Simulation summary

Crystal, Functional, Remark, Energy of formation [eV per atom], experiment
cubic titanium trialuminide, rev-vdW-DF2, doubtful: it includes the strain energy of another functional's geometry, -0.38, TiAl3 (I4/mmm): formation enthalpy -34 kcal/mol